Computed values

A C atom (in C6H18HfN3; bonded to 3 H and N; one of 6 alike) of the adsorbed product of the step N-H* + Hf(NMe2)4 → N-Hf(NMe2)3* + HNMe2 on θ-TaN(0001), with a full layer of NH in the places of the next N (adsorbed at a surface density of 1.12 × 10¹⁴ per cm²) was studied in RPBE ΔSCF on r2SCAN+rVV10 geometries (remark: not checked against measurements; an idealized termination; the program warned about the relaxation's electronic state; the slab is probably too thin, so it may be 0.4 eV off; the product may have lower forms; the hole is probably overscreened in this small cell), where its core-level C 1s binding-energy shift (relative to C bonded to 3 H and N in gaseous Hf(NMe2)4, a mean over 8 such atoms, after adding the adsorbate-free surface's work function) equals -2.47 eV.
The reaction O-H* + Sn(iPr)(NMe2)3 → O-Sn(iPr)(NMe2)2* + HNMe2 (first ligand exchange) on α-cristobalite SiO₂(101) surface with 4.9 single silanol groups/nm² (periodic cell with a 1.63 nm² cross section) was studied in r2SCAN+rVV10 (remark: this method missed its lab check on barriers; no saddle was found; other bonds change too; the barrier from the intact adsorbed state is unknown), where its effective barrier with desorption included (largest climb from any state to a later one along the reaction path) equals 0.65 eV.
an O vacancy close to the o-Hf₀.₅Zr₀.₅O₂(100)/a-Al₂O₃ heterointerface (5.1 Å from interface 2 in a-Al₂O₃, coordinated by 3 Al) was studied in HISS (remark: one site in one model; a lower structure may be missing; the same calculation in HSE06 missed its lab check), where its effective correlation energy U (negative for negative-U behavior), charge state +1 equals -0.15 eV.
Within LAK on r2SCAN geometries, an O atom (bonded to 4 Zn; 4.00 Å from the defect) at interstitial H (charge +1; as a hydroxyl; nearest metals Zn at 2.4 Å, Ga at 2.5 Å, Zn at 2.6 Å, Zn at 2.6 Å and Zn at 2.8 Å) in amorphous Ga-Zn oxide (Ga:Zn = 1:5) (remark: such values missed their lab check; a learned potential made the glass; includes a lasting rearrangement of the glass) is found to have an electric quadrupole coupling constant C_Q of the O-17 nucleus of -1.69 MHz.
In₂S₃ bilayer (α-In₂Se₃ type) with the upper layer fourfold side down on the lower layer fourfold side up, sliding from AcBbA BcCaB to AcBbA CaAbC (in-plane lattice strained -4% along both axes, site letters run upward, cations lowercase and anions uppercase) was studied in optB86b-vdW (remark: not checked against measurements; a layer's own planes slip at some shifts, so it may keep its form only by symmetry), where its in-plane lattice constant held at that of the equally strained single layer equals 3.727 Å, its change in the potential step ΔV = V(vacuum above) − V(vacuum below) equals 9.3 mV and its switchable 2D sheet polarization (half the size of the change in dipole per area normal to the plane) equals 0.041 pC/m.
Reᵢ migration in TaSi₂ (P6₂22) was studied in r²SCAN (remark: not checked against measurements), where its migration barrier in all three dimensions equals 1.75 eV and its transition-state solution energy of Re, highest saddle, vs. elemental bulk Re equals 6.03 eV.
The (F_C–Si_C) defect complex in 4H-SiC (P6₃mc) (polytype 4H, defect charge -1, C position with 4-fold Si coordination at 1.89 Å) was studied in r²SCAN (remark: such values missed their lab check), where its initial-state chemical shift of the carbon 1s binding energy, referenced to the perfect lattice, for the atom with the higher value of 2 distinct kinds lying 3.9 Å from the centre of the defect equals -0.40 eV and its initial-state chemical shift of the carbon 1s binding energy for one atom 4.3 Å from the centre of the defect, referenced to the perfect lattice equals -0.21 eV.
Within GGA-PBEsol, wurtzite-type AlN with magnesium substituted on 8.33% and titanium on 8.33% of the cation sites ((0001) film, -1% biaxial strain, one Al₄₀Mg₄Ti₄N₄₈ SQS, lowest-barrier unconstrained switching path found, 48 f.u.) (remark: not checked against measurements) is found to have a switching barrier E_b of 81.2 meV per formula unit.